First-principles data

r²SCAN + spin-orbit coupling run on orthorhombic MnCuZnGa (#47) finished: orbital magnetic moment of manganese with spins along c = 0.010 Bohr magnetons, orbital moment μ_L of Mn for spins parallel to the a axis = 0.005 Bohr magnetons
r²SCAN + spin-orbit coupling run on hexagonal Mn3TiO8 (#186) finished: orbital magnetic moment of manganese with spins along c = -0.014 Bohr magnetons, orbital moment μ_L of Mn for spins parallel to the a axis = -0.012 Bohr magnetons
r²SCAN + spin-orbit coupling run on tetragonal TiV (#129) finished: orbital magnetic moment of titanium with spins along c = -0.010 Bohr magnetons
r²SCAN + spin-orbit coupling run on NiPtZn (C2/m) finished: orbital magnetic moment of platinum with spins along [1 0 0.44] = 0.032 Bohr magnetons, orbital moment μ_L of Pt for b-axis magnetisation = 0.028 Bohr magnetons
r²SCAN + spin-orbit coupling run on tetragonal MnNiIrGa (#119) finished: orbital moment μ_L of Mn for spins parallel to the a axis = 0.045 Bohr magnetons
r²SCAN + spin-orbit coupling run on monoclinic Ca3Fe2Ge4 (#12) finished: orbital magnetic moment of iron with spins along [1 0 −0.39] = 0.065 Bohr magnetons, orbital magnetic moment of iron with spins along [0.40 0 1] = 0.073 Bohr magnetons
r²SCAN + spin-orbit coupling run on monoclinic Co4NiIr3 (#12) finished: orbital magnetic moment of nickel with spins along [1 0 0.61] = 0.012 Bohr magnetons, orbital magnetic moment of nickel with spins along [−0.12 0 1] = 0.036 Bohr magnetons
r²SCAN + spin-orbit coupling run on hexagonal Zr6VAs2 (#189) finished: orbital moment μ_L of V with magnetisation parallel to [210] = -0.020 Bohr magnetons
r²SCAN + spin-orbit coupling run on Hf2Fe3Ga4 (Fmmm) finished: orbital magnetic moment of gallium with spins along c = 0.003 Bohr magnetons, orbital moment μ_L of Hf for b-axis magnetisation = -0.031 Bohr magnetons, orbital moment μ_L of Ga for b-axis magnetisation = -0.005 Bohr magnetons
r²SCAN + spin-orbit coupling run on rhombohedral LiFe6Ge4 (#166) finished: orbital magnetic moment of iron with spins along c = 0.058 Bohr magnetons, orbital moment μ_L of Fe for spins parallel to the a axis = 0.054 Bohr magnetons
r²SCAN + spin-orbit coupling run on monoclinic Mg5Co (#12) finished: orbital magnetic moment of cobalt with spins along [0.13 0.75 1] = 0.075 Bohr magnetons, orbital magnetic moment of cobalt with spins along [1 0.39 0.17] = 0.075 Bohr magnetons
r²SCAN + spin-orbit coupling run on CoRuZnSn (F-43m) finished: orbital moment μ_L of Sn with magnetisation parallel to [1 −1 1] = -0.002 Bohr magnetons, orbital moment μ_L of Sn with magnetisation parallel to [110] = 0.002 Bohr magnetons
r²SCAN + spin-orbit coupling run on tetragonal Mn3Co4Al (#139) finished: orbital magnetic moment of cobalt with spins along c = 0.021 Bohr magnetons, orbital moment μ_L of Co for spins parallel to the a axis = 0.020 Bohr magnetons
r²SCAN + spin-orbit coupling run on trigonal Ti2FeCo3 (#164) finished: orbital magnetic moment of titanium with spins along c = -0.014 Bohr magnetons, orbital magnetic moment of iron with spins along c = 0.053 Bohr magnetons, orbital moment μ_L of Ti for spins parallel to the a axis = -0.014 Bohr magnetons, orbital moment μ_L of Fe for spins parallel to the a axis = 0.052 Bohr magnetons
r²SCAN + spin-orbit coupling run on cubic MnRuPdAl (#216) finished: orbital moment μ_L of Mn with magnetisation parallel to [1 −1 1] = 0.019 Bohr magnetons, orbital moment μ_L of Al with magnetisation parallel to [1 −1 1] = -0.003 Bohr magnetons, orbital moment μ_L of Mn with magnetisation parallel to [110] = 0.019 Bohr magnetons
r²SCAN + spin-orbit coupling run on tetragonal CoPd9Au2 (#123) finished: orbital magnetic moment of cobalt with spins along c = 0.094 Bohr magnetons, orbital magnetic moment of gold with spins along c = 0.012 Bohr magnetons, orbital moment μ_L of Au for spins parallel to the a axis = 0.008 Bohr magnetons
r²SCAN + spin-orbit coupling run on Fe3Rh2Pd (P4/mmm) finished: orbital magnetic moment of rhodium with spins along c = 0.067 Bohr magnetons, orbital magnetic moment of palladium with spins along c = 0.042 Bohr magnetons, orbital moment μ_L of Rh for spins parallel to the a axis = 0.064 Bohr magnetons, orbital moment μ_L of Pd for spins parallel to the a axis = 0.034 Bohr magnetons
r²SCAN + spin-orbit coupling run on monoclinic Fe2Pt2Cu (#12) finished: orbital magnetic moment of iron with spins along [0.65 0 1] = 0.074 Bohr magnetons, orbital magnetic moment of platinum with spins along [0.65 0 1] = 0.088 Bohr magnetons, orbital magnetic moment of copper with spins along [0.65 0 1] = -0.006 Bohr magnetons, orbital moment μ_L of Fe for b-axis magnetisation = 0.064 Bohr magnetons, orbital moment μ_L of Pt for b-axis magnetisation = 0.083 Bohr magnetons, orbital moment μ_L of Cu for b-axis magnetisation = -0.002 Bohr magnetons
r²SCAN + spin-orbit coupling run on hexagonal ZrMn2 (#194) finished: orbital moment μ_L of Zr for spins parallel to the a axis = -0.012 Bohr magnetons, orbital moment μ_L of Zr with magnetisation parallel to [120] = -0.009 Bohr magnetons
r²SCAN + spin-orbit coupling run on monoclinic V4Fe (#12) finished: orbital moment μ_L of Fe with magnetisation parallel to [201] = 0.040 Bohr magnetons, orbital moment μ_L of Fe for b-axis magnetisation = 0.039 Bohr magnetons
r²SCAN + spin-orbit coupling run on ScMn6Ge6 (P6/mmm) finished: orbital magnetic moment of manganese with spins along c = 0.022 Bohr magnetons, orbital moment μ_L of Mn for spins parallel to the a axis = 0.017 Bohr magnetons
r²SCAN + spin-orbit coupling run on MnPd7Sb2As2 (I4/mmm) finished: orbital magnetic moment of manganese with spins along c = 0.013 Bohr magnetons, orbital moment μ_L of Mn for spins parallel to the a axis = 0.013 Bohr magnetons
r²SCAN + spin-orbit coupling run on monoclinic V2Mo3Cr2 (#12) finished: orbital magnetic moment of vanadium with spins along [−0.56 0 1] = -0.020 Bohr magnetons, orbital magnetic moment of chromium with spins along [−0.56 0 1] = -0.011 Bohr magnetons, orbital moment μ_L of Cr for b-axis magnetisation = -0.011 Bohr magnetons
r²SCAN + spin-orbit coupling run on orthorhombic CrAu5 (#65) finished: orbital moment μ_L of Cr for b-axis magnetisation = -0.026 Bohr magnetons, orbital moment μ_L of Cr for spins parallel to the a axis = -0.029 Bohr magnetons
r²SCAN + spin-orbit coupling run on AgCrSnS4 (Imma) finished: orbital moment μ_L of Cr for spins parallel to the a axis = -0.019 Bohr magnetons, orbital magnetic moment of chromium with spins along c = -0.019 Bohr magnetons
r²SCAN + spin-orbit coupling run on orthorhombic Mn3NiAl4 (#47) finished: orbital moment μ_L of Ni for spins parallel to the a axis = 0.018 Bohr magnetons
r²SCAN + spin-orbit coupling run on tetragonal V6MnFe (#123) finished: orbital magnetic moment of manganese with spins along c = 0.005 Bohr magnetons, orbital magnetic moment of iron with spins along c = 0.033 Bohr magnetons, orbital moment μ_L of Mn for spins parallel to the a axis = 0.005 Bohr magnetons, orbital moment μ_L of Fe for spins parallel to the a axis = 0.032 Bohr magnetons
r²SCAN + spin-orbit coupling run on tetragonal Mn3CoIr12 (#123) finished: orbital magnetic moment of cobalt with spins along c = 0.061 Bohr magnetons, orbital moment μ_L of Co with magnetisation parallel to [110] = 0.049 Bohr magnetons
r²SCAN + spin-orbit coupling run on monoclinic Mn2HfTe4 (#12) finished: orbital magnetic moment of manganese with spins along [0.07 0 1] = 0.041 Bohr magnetons, orbital magnetic moment of manganese with spins along [1 0 0.71] = 0.028 Bohr magnetons
r²SCAN + spin-orbit coupling run on CuMnS4 (P21/c) finished: orbital magnetic moment of copper with spins along [0.07 0 1] = 0.017 Bohr magnetons, orbital magnetic moment of manganese with spins along [0.07 0 1] = 0.004 Bohr magnetons, orbital moment μ_L of Mn for b-axis magnetisation = 0.004 Bohr magnetons
r²SCAN + spin-orbit coupling run on YMnCoB2 (I-4m2) finished: orbital magnetic moment of manganese with spins along c = 0.018 Bohr magnetons, orbital moment μ_L of Mn for spins parallel to the a axis = 0.010 Bohr magnetons
r²SCAN + spin-orbit coupling run on tetragonal NiRh2Pt (#99) finished: orbital magnetic moment of platinum with spins along c = 0.053 Bohr magnetons, orbital moment μ_L of Ni for spins parallel to the a axis = 0.036 Bohr magnetons, orbital moment μ_L of Pt for spins parallel to the a axis = 0.061 Bohr magnetons